formula & space group & system & method & result \\
\hline
Li2Zn2AlSb & R3m & - & rev-vdW-DF2 & density of states N(E) averaged over approximately E_F ± 0.2 eV 0.261 states/eV per atom \\
orthorhombic Cu₂NiSn & Amm2 & uniaxially strained by +2.25% along [100] & r2SCAN meta-GGA & density of states N(E) averaged over approximately E_F ± 0.2 eV 0.405 states/eV per atom; ΔE vs. the undeformed cell 3.679 meV per atom; uniaxial stress σ (positive in tension) 3.931 GPa \\